Computed values

* clean Ag(111) surface after uptake of 3.5 O atoms/nm², 0.86 nm² cell: r²SCAN+rVV10 mean Bader charge on adsorbed O coordinated to 3 Ag at the fcc site -0.91 e, average d(O–Ag) (added O at fcc site, bound to 3 Ag) 2.103 Å
* aqueous Si(OH)<sub>3</sub>-F + OH⁻ reaction (Si-F bond broken), 6 further explicit waters, etchant at 1 mol/L, associative path: r²SCAN-D4/SMD//B3LYP-D4 (remark: this method missed its lab check) ΔG‡(25 °C, largest rise from reactants or any earlier minimum) 54.1 kJ mol⁻¹, log10 of the Eyring rate constant per bond (s⁻¹) at 25 °C and 1 M etchant 3.3
* initially bare Cu(111), then modified (added O: 18.2 per nm²), recoil ejection of O from the surface, kick along the outward normal to the O atom, which has 3 O-Cu bonds to the surface and is outermost, 0.66 nm² cell at 0 K: r²SCAN molecular dynamics (remark: not checked against measurements) estimated asymptotic outward kinetic energy of O for an initial recoil energy of 7.122 eV 0.16 eV, estimated asymptotic outward kinetic energy of O for an initial recoil energy of 9.758 eV 2.76 eV
* single indium atom supported on bare m-ZrO<sub>2</sub>(-111): r²SCAN+rVV10 shortest adatom–O bond length at the saddle point of the hop with the lowest activation energy 2.43 Å, perpendicular height at the transition state for the most favourable hop, referenced to the clean surface's highest atom 1.39 Å, Bader charge at the transition state of the lowest-barrier hop 0.26 e, magnitude of the adatom's Hirshfeld spin moment at the transition state of the lowest-barrier hop 0.48 μ_B
* monoclinic HfO2 (P21/c), Zr on Hf's site next to Zr on Hf's site, net spin 0 μB at charge 0 and 1 μB at charge -1: hybrid DFT (HSE06) (remark: such energies were too low in their lab check) E<sub>opt</sub> (vertical), electron photoionization to the conduction band from charge -1 1.15 eV
* rutile SnO<sub>2</sub>(110) fluorinated to a coverage of 9.3 F atoms/nm², reaction Sn(tfac)2* + 2 F* → Sn vacancy + SnF2(tfac)2(g) (tfac = trifluoroacetylacetonate) at a top Sn atom (originally bonded to 5 O and 1 F), 1.29 nm² cell: HSE06-D3(BJ)//r²SCAN+rVV10 (remark: not checked against measurements; a state may be metastable; sensitive to the slab's thickness) energy cost of releasing the etch product from the surface into the gas phase 2.61 eV
* reaction Ir(EtCp)(chd)* → Ir(cyclo[CH2CHCHCHCHCH])(EtCp)* + H* on Ir(111), chd: 1,3-cyclohexadiene: harmonic transition-state theory on RPBE//rev-vdW-DF2 (remark: an adsorbate's ring lies on the surface, and has nearly left its metal) log10 k<sub>b</sub> (s⁻¹ per site, unit coverages) at 300 °C -0.3
* silicon-rich hydrogenated amorphous silicon nitride (SiN:H) with 13% H (modelled as Si52N56H16), one H2 molecule, at one cell's lowest site, centred 2.09 Å from the nearest atom of the undisturbed glass, closest contact H to H 2.10 Å, at rest: r²SCAN+rVV10 (remark: the glass is a bond-switching model) net molecular charge (Bader) -0.02 e, bond length r of the molecule 0.744 Å, maximum atomic displacement of the glass 0.10 Å, strain energy of the glass network 0.01 eV
* gaseous YCp2H, name: bis(cyclopentadienyl)hydridoyttrium: B2GP-PLYP-D3(BJ)//ωB97X-D3(BJ) (remark: not checked against measurements) vertical IP 8.23 eV, adiabatic IE with rearrangement upon ionization 7.04 eV, adiabatic electron affinity EA_ad 0.25 eV, vertical photodetachment energy of the anion 0.36 eV
* near-interfacial oxygen vacancy in the HfO<sub>2</sub>/Ge(001) system, 1.2 Å into the amorphous HfO2 from interface 1, the upper (001) face of Ge against HfO2, total charge +1, reaction: H in the O vacancy → the vacancy + H on a nearby anion: r²SCAN + transition-state theory with a kT/h prefactor (remark: one path at one site in one model; not checked against measurements) log10(k<sub>forward</sub> [s⁻¹]), ZPE included, at 125 °C 10.0, log10(k<sub>forward</sub> [s⁻¹]), ZPE included, at 400 °C 11.4
* a-InGaZnO (In:Ga:Zn = 3:1:1), O atom (bonded to 3 In at 2.09 to 2.17 Å), defect-free, quenched sample 6: LAK on r²SCAN geometries (remark: such values missed their lab check; a learned potential made the glass) ¹⁷O quadrupole coupling C_Q (eQV_zz/h) 4.86 MHz
* α-cristobalite SiO2(101) with 4.9 single silanols per nm², band of the Si-O stretch of OH bonded to Si (mixed with the motion of the slab's own bonds; bend of OH bonded to Si; 5 modes per cell) at the reacting site before the step O-Ru(C5H5)(CO)2* + H2O → O-Ru(OH)(CO)2* + CpH (earlier: RuCpEt(CO)2 binds at O-H and loses Et as C2H6), 1.6 nm² cell: rev-vdW-DF2 (remark: not checked against measurements) IR intensity per cell with the field normal to the surface 160 km/mol
* otherwise clean GaN(10-10), reaction N2H4(g) + H* → N2H3* + H2(g) (exchange with a surface group; the molecule's H atom bonds to the surface group's H atom, and the rest of the molecule stays on the surface) at a surface Ga atom, 1.32 nm² cell: HSE06-D3(BJ)//r²SCAN+rVV10 (remark: not checked against measurements) relative energy of the transition state (zero = separated reactants) -0.02 eV, reverse barrier from the adsorbed products 0.61 eV
* Be/Si co-doped rocksalt GaN with 4.17% Be and 4.17% Si on the cation sites, stress-free, one quasi-random Ga44Be2Si2N48 cell: HSE06 on r²SCAN+rVV10 geometries (remark: not checked against measurements) ΔE<sub>VBM</sub> with respect to the wurtzite phase (aligned at anion sites) 0.12 eV, E<sub>CBM</sub> − E<sub>CBM</sub>(wurtzite), aligned at the anions -1.20 eV
* aqueous conversion of [Mn(NH3)5(H2O)]³⁺ (octahedral, quintet) to [Mn(NH3)5(H2O)]³⁺ (octahedral, triplet): ωB97M-V/SMD//B3LYP-D4 with 12 explicit outer waters and a learned potential's vibrations (remark: not checked against measurements; unsure by about 10 kJ/mol) ΔG°(25 °C) 33.0 kJ mol⁻¹
* diamond cubic Si (Fd-3m), Ga on Si's site next to interstitial Li, charge 0, C3v symmetry, atom: the defect's Li, with 1 Ga and 9 Si as neighbours: DFT (r2SCAN) highest single-atom vibrational wavenumber with all other atoms frozen 416 cm^-1, Einstein-oscillator wavenumber ν̃_E for one atom vibrating along its second-stiffest axis in an otherwise rigid lattice 379 cm^-1, ν̃_E (softest axis, all other atoms fixed) 378 cm^-1, Einstein frequency along the stiffest axis (all other atoms fixed, 64-site supercell, single k-point) 417 cm^-1